## Cd1 O4 Ru1 (P2/c)
HSE06 results
calculated minimum direct band gap: 1.32 eV

## Ga4 Sb2 Sn1 Te1 (112) surface (I-42m)
r²SCAN+rVV10 results
remark: may be polar
surface energy: 0.73 J/m2

## Ag1 In1 Te4 Zn2 (I-42m)
r²SCAN+rVV10, from the elastic constants results
longitudinal sound velocity v_l (polycrystalline average): 3.53 km s⁻¹
v_t (polycrystal): 1.77 km s⁻¹
θ_D from the elastic constants C_ij: 187 K

## Hf2(CN2)N2 (P-3m1)
HSE06 results
κ_L along the highest-κ_L direction (BTE, HSE06, 300 K): 3.31 W/(m·K)